| formula | symmetry | case | theory | remark | result |
|---|---|---|---|---|---|
| dissociation of adsorbed CH3NC(CH2)NCH3 into adsorbed CH3NCNCH3 and CH2 on Si-terminated CoSi2(111) with 5.4 preadsorbed Cl atoms per nm² | - | slab cell with a surface area of 1.12 nm² | harmonic transition-state theory on r²SCAN+rVV10//rev-vdW-DF2 | the same calculation in rev-vdW-DF2 missed its lab check on clean surfaces' barriers; the surface itself rearranges; the layer rearranges into a lower form than its reference; the layer has a lower arrangement that the search missed; counts from the reactant's rearranged layer; the barrier may be too low, as DFT didn't follow the whole path | log10 of the rate constant of the forward reaction in s⁻¹ at 200 °C 3.1; log10 of the rate constant of the forward reaction in s⁻¹ at 300 °C 5.0; log10 of the rate constant of the forward reaction in s⁻¹ at 400 °C 6.4; common logarithm of the rate constant of the back reaction in s⁻¹ per site, at 300 °C and unit coverages 1.0 |
| the aqueous cleavage of the Si-Si bond of SiH(SiH3)2-SiH3 (a cluster model of silicon) by water | - | no further explicit waters, etchant at 1 mol/L, direct path with no adduct | r²SCAN-D4/SMD//B3LYP-D4 | this method missed its lab check; the change with temperature is unreliable | log10 of the Eyring rate constant per bond (s⁻¹) in pure water at 80 °C -14.5; log10 of the Eyring rate constant per bond (s⁻¹) in pure water at 160 °C -10.2 |
| VN | P-6m2 | interstitial In | optB86b-vdW on r²SCAN geometries | not checked against measurements; a structure wasn't relaxed in its final electronic state; it pushes an atom of V off its site | solution energy of In relative to bulk In 15.46 eV |
| dimerized Si0.5Ge0.5(100) with OH at the Si end and H at the Ge end of each dimer, on alternating sides of the row | - | etch step (*Ge)2(*GeH)Si(OH) + H2O(g) + H2O(g) → (*Ge)2Si(OH)2 + *GeH2 + H2O(g) (H2O breaking the Si-Ge dimer bond, with a second H2O as the proton's relay), at the silicon atom that originally has one 1.66 Å Si-O bond and 2.39, 2.39 and 2.46 Å Si-Ge bonds, losing the 2.46 Å bond, 1.22 nm² per cell | HSE06-D3(BJ)//r²SCAN+rVV10 | r2SCAN+rVV10 missed its lab check on barriers; a higher saddle may lie on the way; one random arrangement of the alloy | E_act (adsorbed reactants → TS) 1.16 eV; TS energy relative to isolated reactants -0.10 eV; activation energy of the reverse reaction starting from the adsorbed products 1.08 eV |
| bare r-TiO2(110) (rutile phase) | - | Cl atom (in Cl3Si; bonded to Si; Cl-Si 2.01 Å; one of 2 alike) of the adsorbed product of the step Si2Cl6 → SiCl3* + SiCl3* (SiCl3 = trichlorosilyl), surface concentration Γ = 0.87 nm⁻² | HSE06 ΔSCF on r²SCAN+rVV10 geometries | not checked against measurements; the product may have lower forms | Cl 2p3/2 binding energy minus that of Cl bonded to Si in gaseous Si2Cl6 -1.00 eV |
| In-Ga-O in the amorphous phase (In:Ga at. ratio 1:2) | - | O atom (neighbours Ga at 1.84 Å (which has 4 O), In at 2.08 Å (5 O), In at 2.27 Å (5 O)), defect-free, melt-quenched sample 7, broadened by 1 eV, energy scale aligned to the experimental peak of ZnO | r²SCAN with a full core hole | such values missed their lab check; a learned potential made the glass | oxygen K-edge XAS onset (0.25 Mb cross-section threshold) 531.33 eV; center of mass of the O K-edge XAS spectrum between 528 and 548 eV 538.45 eV; O K-edge NEXAFS peak position (1st of 3) 533.1 eV; absorption peak position E_peak at the O K edge (peak 2 of 3) 537.9 eV; energy of the 3rd of 3 peaks in the O K-edge XAS spectrum 542.4 eV |
| 8-formula-unit perovskite CaTiO3 cell containing 1 Bi and 1 Li in place of Ca atoms | - | stress-free Pm cell, most stable ordering found, pseudocubic frame with a ≤ b ≤ c, single-domain state at 0 K, strain held fixed | LDA | the same calculation in r2SCAN+rVV10 missed its lab check; the perovskite cell's tilts and polarity may come from its cation order; the cell is polar, so this may be a frozen ferroelectric's response; r2SCAN+rVV10 overestimates undoped CaTiO3's permittivity | orientationally averaged static dielectric constant 104; a-axis static dielectric constant 122; static κ along the b axis 131; static dielectric constant along c 57.0 |
| the reaction Ni(tmeda)Cl2* → Ni(tmeda)Cl* + Cl* on Al-terminated NiAl(100) | - | tmeda: tetramethylethylenediamine | harmonic transition-state theory on rev-vdW-DF2 | this method missed its lab check on barriers; it probably has a faster way to split | log10 of the rate constant of the forward reaction in s⁻¹ at 200 °C 11.6; log10 of the rate constant of the forward reaction in s⁻¹ at 300 °C 11.7; log10 of the rate constant of the forward reaction in s⁻¹ at 400 °C 11.9; common logarithm of the rate constant of the back reaction in s⁻¹ per site, at 300 °C and unit coverages 9.0; common logarithm of the reaction probability per molecule striking the surface from the gas at 300 °C 0.0 |
| GaP | F-43m | Ni_Ga at the perfect screw dislocation, Burgers vector 1/2⟨110⟩, line along ⟨110⟩, core structure: glide set, reconstructed with a double period, one defect per 15.4 Å of line | HSE06 on r²SCAN geometries | not checked against measurements | most stable charge state at the dislocation core with the Fermi level at mid-gap -1 e; most stable charge state in the bulk with the Fermi level at mid-gap -1 e; (+1/-1) transition level above the bulk valence band maximum for the defect at the dislocation core 0.72 eV; (-1/-2) transition level above the bulk valence band maximum for the defect at the dislocation core 1.35 eV; bulk defect level (0/-1) above Ev 0.38 eV; bulk defect level (-1/-2) above Ev 1.64 eV |
| SiHCl3/Si-terminated TaSi2(10-12) with an F precoverage of 15.7 nm⁻² | - | slab cell with a surface area of 1.53 nm² | optB88-vdW//rev-vdW-DF2 | the same calculation in rev-vdW-DF2 missed its lab check on clean surfaces; the surface itself rearranges; the layer rearranges into a lower form than its reference; the layer has a lower arrangement that the search missed; the search may have missed a lower arrangement of the layer; may include a further rebuilding of the surface | adsorbate binding energy (negative = attractive) -0.54 eV |
| a shorted capacitor of polar (Pca21) Hf0.5Zr0.5O2 (001) between LaO-ended LaNiO3(001) electrodes | - | 8 cation planes thick, ordered alloy, cubic perovskite LaNiO3 strained to fit the film, abrupt single-domain model, polarization counted from cubic fluorite | PBEsol on r²SCAN+rVV10 geometries | the same calculation in HSE06 missed its lab check; the electrode is strained by up to 6.2%; an electrode reconstructed | conduction-band offset from the electrode Fermi level (P away from the interface) 2.70 eV; Φn (P pointing toward the interface) 2.35 eV; EF − EV at the interface that the polarisation points away from 1.31 eV; hole barrier Φh at the interface with positive bound polarization charge 1.65 eV |
| reactant complex of the gas-phase protolysis CuI + HN(CH3)2 → Cu(N(CH3)2) + HI | - | calculated as a singlet | ωB97X-D3(BJ) | - | ΔS with respect to the free reactants at 298 K and 1 bar -148.4 J/(mol K); Hirshfeld fragment charge (first reactant) -0.24 e |
| interstitial H in amorphous Ga-Sn oxide (Ga:Sn = 1:1) | - | mean over sites | HSE06 | a learned potential made the glass; not checked against measurements; the RPA puts such levels lower in energy | +1/-1 charge-state transition level measured downward from the CBM (non-hydride configurations excluded at -1) -1.05 eV |
| cubic diamond (C) | - | N_C-Al_C associate, charge -1, spin 1/2, about Cs symmetry, nucleus: Al with 1 N at 1.71 Å and 3 C at 1.78 to 1.80 Å, part of the defect, 2.64 Å from the atom with the most spin | HSE06 | - | ²⁷Al CQ 8.86 MHz; EFG asymmetry parameter η 0.09; atomic spin population (Voronoi partitioning) 0.002 electrons; integrated p spin density inside the atomic PAW sphere -0.002 electrons; d-projected spin magnetization within the atom's PAW sphere 0.001 electrons |
| gaseous MgH(OiPr) | - | name: hydrido(isopropoxo)magnesium | binary-encounter-Bethe (BEB) theory on Hartree-Fock orbitals with an ωB97M-V threshold | not checked against measurements | electron-impact ionisation rate coefficient for Maxwellian electrons at kT = 2 eV 3.4e-16 m³/s; electron-impact ionisation rate coefficient for Maxwellian electrons at kT = 3 eV 2.7e-15 m³/s |
| amorphous Si2N2O surface bearing 1.7 NH2, 3.4 OH and 3.4 NH nm⁻² | - | O atom (bonded to C, and to Si of the surface; accepting an H bond from O) of intact adsorbed MeCHO, surface concentration Γ = 0.85 nm⁻² | r²SCAN on r²SCAN+rVV10 geometries | one small patch, and a learned potential made the glass; the surface is metastable, as it has a lower form; at best metastable, as a reacted form is lower | Bader charge on O in the ground state -1.36 e; Bader atomic charge q(O) in the core-hole final state, hole charge counted -0.79 e; increase in the adsorbate's Bader electron population with the core hole (an overestimate of the charge transfer) 0.29 |
| reaction of Zn(C2H5)(OH) with H2O to form Zn(OH)2 and C2H6 in the gas phase | - | - | transition-state theory with Eckart tunneling on r²SCAN-D4//ωB97X-D3(BJ) | the same calculation in ωB97M-V missed its lab check on rates | log10 k at 100 °C (high-pressure limit, k in cm³ molecule⁻¹ s⁻¹) -23.3; log10 k at 200 °C (high-pressure limit, k in cm³ molecule⁻¹ s⁻¹) -21.3; log10 k at 300 °C (high-pressure limit, k in cm³ molecule⁻¹ s⁻¹) -19.9; log10 k at 400 °C (high-pressure limit, k in cm³ molecule⁻¹ s⁻¹) -18.9 |
| monoclinic HfO2 | P2_1/c | Y_Hf-W_Hf associate, charge 0, spin 1/2, about C1 symmetry, nucleus: O with 1 W at 1.93 Å and 2 Hf at 2.16 to 2.17 Å, 1.93 Å from the atom with the most spin | DD-PBE0 on HSE06 geometries | the sign means little, as η is near 1 | ¹⁷O quadrupolar coupling constant CQ -2.56 MHz |
| reaction Ru(C2H5)Cp(CO)2* → Ru(C2H5)Cp(CO)* + CO* on Ru(0001) precovered with 7.5 NH per nm² | - | slab cell with a surface area of 1.59 nm² | RPBE//rev-vdW-DF2 | the layer has a lower arrangement that the search missed | transition-state level on the energy profile, with the gas-phase reactant as zero 1.28 eV; ΔΔE_TS (covered − clean, each vs. gas phase) 1.57 eV |
| cluster of 2 Ni atoms on a single layer of 1T-PtSe2 | - | most favorable adsorption geometry found, cluster unreacted with the surface | r²SCAN+rVV10 | this method missed its lab check; rests on an intact structure that is metastable against reacting with the surface | binding energy per atom relative to isolated adatoms (positive = bound) 0.02 eV; detachment energy of one atom to an isolated adatom 0.05 eV; formation energy per atom with respect to bulk metal 2.11 eV; average energy per atom needed to remove all atoms of the cluster from the surface to vacuum as free atoms 2.73 eV |
| fluorinated w-ZnO(10-10), 11.9 F nm⁻² | - | I atom (bonded to 2 Zn of the surface) of reacted SiH2I2 (split into FH2ISi (with F from the slab, with no bond to the surface) and I (on Zn)), surface concentration Γ = 0.75 nm⁻² | r²SCAN ΔSCF on r²SCAN+rVV10 geometries | not checked against measurements; the surface is metastable, as it has a lower form; other products may be lower | I 3d5/2 binding energy minus that of I bonded to Si in gaseous SiH2I2 -0.09 eV; initial-state component of the I 3d5/2 binding energy shift with respect to I bound to Si in gaseous SiH2I2 1.30 eV; core-hole screening part of the I 3d5/2 CLS relative to I bonded to Si in an isolated SiH2I2 molecule -1.39 eV |
| 4H-SiC | - | N_i-S_C associate, at the h site of C, total magnetic moment 0 μ_B for q = +1 and 1 μ_B for q = 0, metastable configuration for q = 0 | r²SCAN | one charge is never the lowest (negative U); such values missed their lab check | Franck–Condon shift dFC in charge state +1, from the geometry of charge state 0 0.60 eV; Huang–Rhys factor S for relaxation in charge state +1 from the geometry of charge state 0 10; ħΩ (charge +1, +1/0 configuration coordinate) 55 meV; ħΩ (charge 0, +1/0 configuration coordinate) 43 meV; emission FWHM at 0 K for hole capture in charge state 0 0.49 eV |
| vacancy-compensated, anion-doped Pca2₁ HfO2 with N on 3.12% of anion sites and 1.56% of O sites empty | - | Hf32O61N2 supercell of a (111) film at 0% biaxial strain, uniform switching path through the tetragonal structure | r²SCAN+rVV10 | not checked against measurements | energy barrier for polarization reversal 70.9 meV per formula unit; energy difference between the reversed and initial states at fixed dopant positions 15.0 meV per formula unit; spontaneous polarization Ps (half the switched charge along c) 50.0 μC/cm²; spontaneous polarization in the film thickness direction 29.1 μC/cm² |
| shorted FeCAP made of (001)-oriented Pca21 Hf0.5Zr0.5O2 and Mo(110) electrodes | - | 8 cation planes thick, ordered alloy, bcc Mo strained to fit the film, abrupt single-domain model, polarization counted from cubic fluorite, with Mo in place of all the outermost cations and 1 O added for each outermost cation at its top interface, polarized away from the top interface, at the interface that the polarization points toward | r²SCAN+rVV10 | not checked against measurements; the film became distorted at an interface; the film reconstructed here | interlayer spacing between the last cation layer of the film and the first electrode layer 2.61 Å; buckling Δz of the first electrode plane 0.31 Å; electrode Bader charge (half nearest the interface) 0.56 e/nm²; average atoms-in-molecules (AIM) charge q(O) of the film's outermost oxygen -1.26 e; maximum O–cation rumpling at the film's termination (positive for O outward) 1.10 Å |